DFT results

r2SCAN gives orthorhombic Nb3Rh2Cu2Al in Pmm2, orthorhombic an average DOS within approximately ±0.4 eV of the Fermi level of 0.683 states/eV per atom.

PET-OMat-S (machine-learned potential) predicts that Ca2GaAl2 in C2/m has a frequency of the lowest Γ-point optical mode (negative values denote imaginary frequencies) of 85.54 cm⁻¹.

HSE12+SOC gives trigonal CsPdO6I in P312, trigonal an average electron effective mass of 1.93 m_0.

r2SCAN+rVV10 predicts that tetragonal Ti2TaNi in P4/mmm, tetragonal (remark: doubtful: it includes the strain energy of another functional's geometry) has a ΔH_f of -0.18 eV atom⁻¹.

HSE12s gives the (100) surface of HfFe4Ge2 in P42/mnm (10.4 Å film) an average DOS within approximately ±0.2 eV of the Fermi level of 0.377 states/eV per atom, a spin polarization near the Fermi level of 9.01 % and a maximum local spin moment of 3.367 μ_B.

PBEsol gives the (100) surface of SrMg2InGe in I4mm (9.1 Å film) a γ_surf of 0.87 J/m².

HSE06 gives the (001) face of tetragonal YRu4P2 in P4_2/mnm, tetragonal (film 5.6 angstroms in thickness) (remark: doubtful: it includes the strain energy of another functional's geometry) a γ_surf of 2.42 J/m².

LDA+SOC predicts that a 2D form of rhombohedral uranyl difluoride in R-3m, rhombohedral (4 monolayers) has an ionization potential of 8.84 eV.